Calculated properties

attack of HF2⁻ in water that breaks the Si-Si bond of Si(OSiH3)(SiH3)2-SiH3 (a model cluster for native-oxide-covered silicon), with 3 extra water molecules treated explicitly, 1 mol L⁻¹ etchant, direct pathway involving no adduct / LC-ωPBE-D3(BJ)/SMD//B3LYP-D4 (remark: this method missed its lab check) / Gibbs energy of the reactant complex relative to the separated reactants (25 °C) 33.8 kJ/mol / Gibbs energy of the first transition state relative to the separated reactants (Si-F forms, Si-Si breaks and H transfer, 25 °C) 120.6 kJ/mol / Gibbs energy of the intermediate relative to the separated reactants (with the bond broken and a new group on the center, 25 °C) 97.8 kJ/mol / Gibbs energy of the product complex relative to the separated reactants (25 °C) -67.3 kJ/mol
Si-O bond-breaking step in PSG wet etching by water alone (cluster model Si(OH)3-OPO(OH)2), associative pathway in pure water, 3 extra explicit H2O / LC-ωPBE-D3(BJ)/SMD//B3LYP-D4 (remark: this method missed its lab check) / Gibbs energy of the reactant complex relative to the separated reactants (25 °C) -19.1 kJ/mol / Gibbs energy of the first intermediate relative to the separated reactants (adduct, 25 °C) 14.6 kJ/mol / Gibbs energy of the second transition state relative to the separated reactants (H transfer, 25 °C) 25.3 kJ/mol / Gibbs energy of the second intermediate relative to the separated reactants (adduct, 25 °C) 15.9 kJ/mol / Gibbs energy of the third transition state relative to the separated reactants (Si-O breaks, 25 °C) 19.2 kJ/mol / Gibbs energy of the product complex relative to the separated reactants (25 °C) -15.9 kJ/mol
reaction in water of the NH2O⁻ anion with the silicon nitride model compound Si(NHSiH3)3-NH2 to break the Si–N bond, associative attack at 1 molar etchant, with 3 more water molecules included explicitly / PBE0-D3(BJ)/SMD//B3LYP-D4 (remark: this method missed its lab check) / Gibbs energy of the reactant complex relative to the separated reactants (25 °C) 13.8 kJ/mol / Gibbs energy of the first transition state relative to the separated reactants (Si-O forms, 25 °C) 65.7 kJ/mol / Gibbs energy of the first intermediate relative to the separated reactants (adduct, 25 °C) 46.6 kJ/mol / Gibbs energy of the second transition state relative to the separated reactants (H transfer, 25 °C) 47.8 kJ/mol / Gibbs energy of the second intermediate relative to the separated reactants (adduct, 25 °C) 38.9 kJ/mol / Gibbs energy of the third transition state relative to the separated reactants (Si-O forms, 25 °C) 73.8 kJ/mol
HF-induced Si–Si bond scission in the silicon model cluster Si(OH)3–SiH3 in the aqueous phase, associative attack at 1 molar etchant, with 6 more water molecules included explicitly / ωB97M-V/C-PCM//B3LYP-D4 (remark: this method missed its lab check) / Gibbs energy of the reactant complex relative to the separated reactants (25 °C) 18.7 kJ/mol / Gibbs energy of the first transition state relative to the separated reactants (Si-F forms, 25 °C) 67.1 kJ/mol / Gibbs energy of the intermediate relative to the separated reactants (adduct, 25 °C) 54.1 kJ/mol / Gibbs energy of the second transition state relative to the separated reactants (Si-Si breaks and H transfer, 25 °C) 78.1 kJ/mol / Gibbs energy of the product complex relative to the separated reactants (25 °C) -116.1 kJ/mol
the aqueous cleavage of the Si-N bond of Si(NHSiH3)(NH2)2-NHSiH3 (a cluster model of silicon nitride) by HF, 3 further explicit waters, etchant at 1 mol/L, associative path / r²SCAN-D4/SMD//B3LYP-D4 (remark: this method missed its lab check) / Gibbs energy of the reactant complex relative to the separated reactants (25 °C) -2.3 kJ/mol / Gibbs energy of the first transition state relative to the separated reactants (Si-F forms, 25 °C) 11.5 kJ/mol / Gibbs energy of the first intermediate relative to the separated reactants (adduct, 25 °C) -50.0 kJ/mol / Gibbs energy of the second intermediate relative to the separated reactants (adduct, 25 °C) 9.1 kJ/mol / Gibbs energy of the third intermediate relative to the separated reactants (adduct, 25 °C) -11.3 kJ/mol / Gibbs energy of the product complex relative to the separated reactants (25 °C) -78.9 kJ/mol
cleavage of the Si–O bond in Si(OH)3-OH by aqueous HF, 1 further explicit water, etchant at 1 mol/L, associative path / r²SCAN-D4/SMD//B3LYP-D4 (remark: this method missed its lab check) / Gibbs energy of the reactant complex relative to the separated reactants (25 °C) 15.8 kJ/mol / Gibbs energy of the first transition state relative to the separated reactants (Si-F forms and 2 H transfers, 25 °C) 70.6 kJ/mol / Gibbs energy of the intermediate relative to the separated reactants (adduct, 25 °C) 16.7 kJ/mol / Gibbs energy of the second transition state relative to the separated reactants (Si-O breaks, 25 °C) 18.3 kJ/mol / Gibbs energy of the product complex relative to the separated reactants (25 °C) -13.2 kJ/mol
wet-etch step in which aqueous F⁻ breaks the In-O bond of the In2O3 cluster model In(OH)2(H2O)-OIn(OH)2(H2O), pathway with the entering group first bound to the metal, at 1 M etchant with 3 more explicit waters / r²SCAN-D4/SMD//B3LYP-D4 (remark: this method missed its lab check; includes the metal's uptake of water; the metal may hold too few waters; forms with a further bridge, which can be much lower, were left out) / Gibbs energy of the reactant complex relative to the separated reactants (25 °C) -30.2 kJ/mol / Gibbs energy of the first transition state relative to the separated reactants (In-F forms, 25 °C) -9.7 kJ/mol / Gibbs energy of the intermediate relative to the separated reactants (with the bond whole and a new group other than water on the metal, 25 °C) -43.1 kJ/mol / Gibbs energy of the second transition state relative to the separated reactants (In-O breaks, 25 °C) -14.8 kJ/mol / Gibbs energy of the product complex relative to the separated reactants (25 °C) -25.4 kJ/mol
Si-H bond cleavage in Si(OSiH3)3-H (cluster model of Si native oxide) by aqueous HF2⁻, associative attack at 1 molar etchant, with 3 more water molecules included explicitly / ωB97M-V/C-PCM//B3LYP-D4 (remark: this method missed its lab check) / Gibbs energy of the reactant complex relative to the separated reactants (25 °C) 40.7 kJ/mol / Gibbs energy of the first transition state relative to the separated reactants (Si-F forms and Si-O forms, 25 °C) 80.2 kJ/mol / Gibbs energy of the first intermediate relative to the separated reactants (adduct, 25 °C) 69.7 kJ/mol / Gibbs energy of the second intermediate relative to the separated reactants (adduct, 25 °C) 39.0 kJ/mol / Gibbs energy of the third transition state relative to the separated reactants (Si-H breaks and H transfer, 25 °C) 86.3 kJ/mol / Gibbs energy of the product complex relative to the separated reactants (25 °C) -83.3 kJ/mol
aqueous Si(OH)3-CH2SiH3 + H2O reaction (Si–C cleavage, cluster model of SiC or SiCO), associative pathway in pure water, 3 extra explicit H2O / DLPNO-CCSD(T)/CBS//B3LYP-D4 plus ωB97M-V/SMD solvation (remark: this method missed its lab check) / Gibbs energy of the reactant complex relative to the separated reactants (25 °C) 12.8 kJ/mol / Gibbs energy of the intermediate relative to the separated reactants (adduct, 25 °C) 118.7 kJ/mol / Gibbs energy of the second transition state relative to the separated reactants (Si-C breaks and 2 H transfers, 25 °C) 194.1 kJ/mol / Gibbs energy of the product complex relative to the separated reactants (25 °C) -66.8 kJ/mol
Si(OH)F2-OSiH3 + HF2⁻ + NH4⁺ reaction (aqueous, Si-O cleavage, SiO2 cluster model), 3 extra explicit H2O, [preassociated etchant] = 1 M, associative mechanism / r²SCAN-D4/SMD//B3LYP-D4 (remark: this method missed its lab check) / Gibbs energy of the reactant complex relative to the separated reactants (25 °C) 12.9 kJ/mol / Gibbs energy of the first transition state relative to the separated reactants (Si-F forms, 25 °C) 22.0 kJ/mol / Gibbs energy of the first intermediate relative to the separated reactants (adduct, 25 °C) -10.8 kJ/mol / Gibbs energy of the second transition state relative to the separated reactants (Si-F forms and 3 H transfers, 25 °C) 26.0 kJ/mol / Gibbs energy of the second intermediate relative to the separated reactants (adduct, 25 °C) -23.8 kJ/mol / Gibbs energy of the third intermediate relative to the separated reactants (adduct, 25 °C) 3.2 kJ/mol
aqueous-phase scission of the Si-O linkage by OH⁻ in the Si(CH3)2(OH)-OSiH3 cluster representing an organosilicate low-κ dielectric, associative attack at 1 molar etchant, with 3 more water molecules included explicitly / ωB97M-V/SMD//B3LYP-D4 (remark: this method missed its lab check) / Gibbs energy of the reactant complex relative to the separated reactants (25 °C) -3.2 kJ/mol / Gibbs energy of the first transition state relative to the separated reactants (Si-O forms, 25 °C) 58.1 kJ/mol / Gibbs energy of the intermediate relative to the separated reactants (adduct, 25 °C) 46.5 kJ/mol / Gibbs energy of the second transition state relative to the separated reactants (Si-O breaks, 25 °C) 53.0 kJ/mol / Gibbs energy of the product complex relative to the separated reactants (25 °C) -2.4 kJ/mol
Ge-H cleavage in Ge(GeH3)2F-H by F⁻ (Ge cluster model, aqueous), associative attack at 1 molar etchant, with 3 more water molecules included explicitly / ωB97M-V/SMD//B3LYP-D4 (remark: this method missed its lab check) / Gibbs energy of the reactant complex relative to the separated reactants (25 °C) 32.0 kJ/mol / Gibbs energy of the intermediate relative to the separated reactants (adduct, 25 °C) 21.3 kJ/mol / Gibbs energy of the second transition state relative to the separated reactants (Ge-H breaks and H transfer, 25 °C) 159.4 kJ/mol
the aqueous cleavage of the Si-F bond of Si(OH)3-F by HO2⁻ (keeping its O-O bond), 3 further explicit waters, etchant at 1 mol/L, associative path / DLPNO-CCSD(T)/CBS//B3LYP-D4 plus ωB97M-V/SMD solvation (remark: this method missed its lab check) / Gibbs energy of the reactant complex relative to the separated reactants (25 °C) -20.0 kJ/mol / Gibbs energy of the first transition state relative to the separated reactants (Si-O forms, 25 °C) 13.0 kJ/mol / Gibbs energy of the intermediate relative to the separated reactants (adduct, 25 °C) -20.3 kJ/mol / Gibbs energy of the second transition state relative to the separated reactants (Si-F breaks, 25 °C) 12.2 kJ/mol / Gibbs energy of the product complex relative to the separated reactants (25 °C) -11.6 kJ/mol
Si–O bond cleavage by H2O in the aluminum silicate cluster Si(OH)3-OAl(OH)2(H2O) in aqueous solution, associative pathway in pure water, 3 extra explicit H2O / r²SCAN-D4/SMD//B3LYP-D4 (remark: this method missed its lab check; includes the metal's uptake of water; the metal may hold too few waters; forms with a further bridge, which can be much lower, were left out) / Gibbs energy of the reactant complex relative to the separated reactants (25 °C) -28.8 kJ/mol / Gibbs energy of the first transition state relative to the separated reactants (Si-O forms and H transfer, 25 °C) 45.0 kJ/mol / Gibbs energy of the first intermediate relative to the separated reactants (adduct, 25 °C) 42.9 kJ/mol / Gibbs energy of the second transition state relative to the separated reactants (2 H transfers, 25 °C) 48.1 kJ/mol / Gibbs energy of the second intermediate relative to the separated reactants (adduct, 25 °C) 35.0 kJ/mol / Gibbs energy of the third transition state relative to the separated reactants (Si-O breaks, 25 °C) 38.8 kJ/mol
oxidation of the Ge–H bond in the germanium cluster model GeH(GeH3)2-H by HO2⁻ in water, 4 additional explicit water molecules, 1 M etchant, single-step oxidation / ωB97M-V/C-PCM//B3LYP-D4 (remark: this method missed its lab check) / Gibbs energy of the reactant complex relative to the separated reactants (25 °C) 25.7 kJ/mol / Gibbs energy of the product complex relative to the separated reactants (25 °C) -336.4 kJ/mol
H3O⁺-assisted hydrolysis of Si(OSiH3)2F–OSiH3 (a cluster mimicking SiO2) at the Si–O bond in water, associative attack at 1 molar etchant, with 3 more water molecules included explicitly / PBE0-D3(BJ)/SMD//B3LYP-D4 (remark: this method missed its lab check; probably too high, as the hydronium must stay beside the bond) / Gibbs energy of the reactant complex relative to the separated reactants (25 °C) 36.7 kJ/mol / Gibbs energy of the first transition state relative to the separated reactants (Si-O forms, 25 °C) 79.3 kJ/mol / Gibbs energy of the intermediate relative to the separated reactants (adduct, 25 °C) 76.8 kJ/mol / Gibbs energy of the second transition state relative to the separated reactants (Si-O breaks and 2 H transfers, 25 °C) 105.6 kJ/mol / Gibbs energy of the product complex relative to the separated reactants (25 °C) 47.2 kJ/mol